Compound	Symmetry	Case	Theory	Remark	Result
C4H5BrClN3	P-1	at 1 GPa	r2SCAN+rVV10	doubtful	harmonic average of the effective mass of holes over crystal directions 1.398 m0
monoclinic HfV$_{2}$SnS$_{8}$	No. 10	-	PBEsol+DMFT	-	maximum dynamically screened moment of a d shell in the paramagnetic state 1.139 μ_B; max. instantaneous d moment 1.986 μ_B; quasiparticle mass enhancement factor m*/m$_{b}$ 1.840
TiNbAlC	P63mc	-	r2SCAN	-	electronic DOS in a window of about ±0.4 eV centered on the Fermi energy 0.336 states/eV per atom; E − E(P$\bar{3}$m1 order, 0% unlike pairs) -19.91 meV/atom
orthorhombic Au$_{6}$InSb	No. 25	+3% strain applied along the [100] axis	LDA	doubtful: the k-mesh, or the interpolation on it, may be too coarse	electronic DOS in a window of about ±0.2 eV centered on the Fermi energy 0.314 states/eV per atom